Calculated properties

| Crystal | Symmetry | System | Theory | Remark | Result |
|---|---|---|---|---|---|
| 4H-SiC | P6₃mc, no. 186 | Hᵢ–Be_Si pair, 4H polytype, charge -1, nearly C3v symmetry, atom: the defect's Be, with 1 H and 3 C as neighbours | r²SCAN | - | largest eigenvalue of the on-site force-constant matrix (all other atoms held fixed) 13.9 eV/Å²; middle eigenvalue of the on-site force-constant matrix with all other atoms held fixed 13.5 eV/Å²; on-site force constant along the softest direction (all other atoms fixed) 10.5 eV/Å² |
| Si | - | Wᵢ center, electrically neutral | HSE06 | from a small supercell, whose images affect the defect strongly | isotropic on-site force constant of W 17.6 eV/Å² |
| N-for-O substitution in amorphous Ga-Zn oxide with 2 Ga to every 1 Zn | - | O site originally coordinated by two Ga at 1.82 and 1.84 Å and one Zn at 1.95 Å | r²SCAN | a learned potential made the glass; not checked against measurements, and a related check on crystals missed; the RPA puts such levels lower in energy; one site in one model | (+/-) defect level below the bottom of the conduction band 1.04 eV |
| a-MoO₃ with 4.1 OH/nm² (Mo native oxide model) | - | reaction O-H* + Hf(NMe2)4 → O-Hf(NMe2)3* + HNMe2 (Hf(NMe2)4 = tetrakis(dimethylamido)hafnium), A = 1.46 nm², P = 10 Pa | transition-state theory on HSE06-D3(BJ)//r2SCAN+rVV10 | r2SCAN+rVV10 missed its lab check on sticking probabilities; a structure isn't fully relaxed; an electron probably moves on adsorption; an upper limit; its electronic state is in doubt; no saddle was found; one patch of a glass that a learned potential made; the path was followed in a higher electronic state | lg(r_net / s⁻¹) per site, competing pathways excluded, T = 150 °C 4.1; lg(r_net / s⁻¹) per site, competing pathways excluded, T = 250 °C 4.1; lg(r_net / s⁻¹) per site, competing pathways excluded, T = 350 °C 4.0; lg(r_net / s⁻¹) per site, competing pathways excluded, T = 450 °C 4.0 |
| a-InGaZnO₄ with a surface OH coverage of 6.9 per nm² | - | reaction O-[C3H9Si]* + MoO2Cl2 → O-MoO2Cl* + [C3H9Si]Cl at a full inhibitor layer of (dimethylamino)trimethylsilane (bound by SiMe3(NMe2) + H* → SiC3H9* + C2H7N; 3.4 per nm²), less one molecule per cell,, in-plane cell area 1.16 nm² | ωB97M-V//r2SCAN+rVV10 | not checked against measurements; an unconfirmed saddle; one patch of a glass that a learned potential made; other bonds change too; the slab has a lower form | E_TS relative to the separated reactants 0.48 eV; activation barrier relative to the adsorbed state 1.87 eV |
| RuAl(110) with 9.0 F per nm² on its terrace | - | etch step *AlF + *F → AlF2(g) (the Al is an adatom, and takes F from the terrace), 1.00 nm² slab cell | transition-state theory on r2SCAN+rVV10 | not checked against measurements; r2SCAN+rVV10's magnetism here may be an artefact; the products lie above the transition state | log10 of the rate constant for crossing the barrier from the initial state, in s⁻¹, at 25 °C 11.1; log10 of the rate constant for crossing the barrier from the initial state, in s⁻¹, at 250 °C 11.8; log10 of the rate constant for crossing the barrier from the initial state, in s⁻¹, at 600 °C 12.2 |
| single gas-phase pair of neutral Ar and Zr atoms | - | lowest-lying state found, central collision (b = 0), energy in the centre-of-mass frame | scalar-relativistic LDA | not checked against measurements | minimum approach distance at an energy of 1000 eV 0.548 angstrom; minimum approach distance at an energy of 3000 eV 0.3754 angstrom |
| product complex of the gas-phase abstraction Ni(tmeda)Cl2 + H → Ni(tmeda)Cl + HCl | - | doublet; tmeda: tetramethylethylenediamine | ωB97X-D3(BJ) | - | Ni–Cl separation for the bond that undergoes scission in the reaction 3.43 angstrom; Ni-Cl MBO (bond broken on reaction) 0.03; H–Cl separation for the bond created by the reaction 1.32 angstrom; Mayer bond order for the hydrogen–chlorine bond established in the course of the reaction 0.86 |
| asymmetric 51.7° grain boundary (6 -8 5)/(2 0 -1) (Σ25) in fluorite CoSi2 | - | - | r²SCAN | may depend on the cell's size | radius of the largest empty sphere, measured to the nearest nucleus 2.50 angstrom |
| a-In-Ga-O (cation ratio In:Ga = 1:1) | - | O atom (bonded to 2 In and 1 Ga; 3.62 Å from the defect) at interstitial H (charge -1; as a hydroxyl; nearest metals In at 2.4 Å, Ga at 2.5 Å, In at 2.5 Å, In at 2.7 Å and Ga at 3.0 Å) | r²SCAN | such values missed their lab check; a learned potential made the glass; metals trap two of the electrons, and in HSE06 such forms are almost never as stable as charge +1; includes a lasting rearrangement of the glass | ¹⁷O QCC (C_Q) 4.75 MHz; η_Q 0.40 |
| CH₂CC(ads) → CHCC(ads) + H(ads) on NiAl(110) with mixed Al/Ni termination | - | - | rev-vdW-DF2 | not checked against measurements | reaction energy for separately adsorbed reactants and products 0.43 eV |
| NiSi | Pnma, no. 62 | free-standing wire, 1.09 nm across and running along [100],, 40-atom Ni₂₀Si₂₀ repeat unit | RPBE on rescaled r2SCAN geometries | this method missed its lab check on elements' work functions; partly reconstructed from the ideal cut | work function 4.58 eV |